Computed values

PHF2 (P212121), -1.5% biaxial strain in the (001) plane by r2SCAN+D3(BJ) (remark: doubtful) => me* 0.73 m_e
In5AlN6 (R3) by rSCAN => me* 0.08 m_e
SnGe7SSe7 (Pm), +1.5% uniaxial deformation along [001] by r2SCAN (remark: doubtful) => me* 0.32 m_e
CdZn2Te3 (P3m1) by PBEsol+D3 => me* 0.06 m_e
perovskite BaSnO3 by RPBE (remark: doubtful: the gap is so narrow that the bands may be inverted) => me* 0.11 m_e [experiment: BaSnO3 (Pm-3m): electron mass = 0.4 m_e (film, 298 K, from thermopower versus carrier density, La-doped, thermopower modulation)]
InGaAlP3 (Imm2) by PBE => me* 0.13 m_e
Ba4SrZr5O15 (Cmmm), biaxially strained by +2.25% in the (001) plane, cell otherwise fixed by PBE => me* 0.54 m_e
Cs2Sn2Cl3Br3 (P4mm), +0.8% (110) biaxial strain by PBEsol => me* 0.41 m_e
montroydite (HgO) (Pnma), shear strain of +2.25% between the [001] and [100] directions by PBEsol+D3(BJ) (remark: doubtful) => me* 1.31 m_e
ordered KCl0.5Br0.5 (R-3m), +0.5% (0001) biaxial strain by PBEsol => me* 0.40 m_e
Sr6GaN5 (P63/mcm) by optB88-vdW => me* 0.35 m_e
BaSrZr2O6 (Amm2), +1.2% uniaxial strain along [001] by PBEsol => me* 0.53 m_e
YScGaN3 (P3m1) by LDA => me* 0.34 m_e
Al3B4N7 (Cm), at a pressure of 6 GPa by LDA => me* 0.56 m_e
tetragonal PbTiO3, biaxially strained by -3.6% in the (110) plane, cell otherwise fixed by PBE (remark: doubtful) => me* 0.82 m_e
AsSbSTe2, 2D form, biaxial in-plane strain ε = +3% by AM05 => me* 0.09 m_e
strontianite (SrCO3) by LDA => me* 1.00 m_e
defect chalcopyrite CdAl2S4 by PBEsol+D3 => me* 0.26 m_e
Mg2HfSiO6 (R3) by r2SCAN+D3(BJ) => me* 0.77 m_e
Y3InGa3AlN8 (Pm), +2% uniaxial deformation along [001] by PBE => me* 0.23 m_e
orthorhombic SiS2, -2.25% uniaxial deformation along [010] by LDA => me* 0.87 m_e
Mo4SSe7 (Cm), at 2 GPa by PBE+D3(BJ) (remark: doubtful) => me* 0.49 m_e
ordered GeS0.125Se0.875 (Cm), -0.75% uniaxial deformation along [010] by LDA => me* 0.22 m_e
chalcopyrite MgSiAs2 (I-42d) by GLLB-SC => me* 0.36 m_e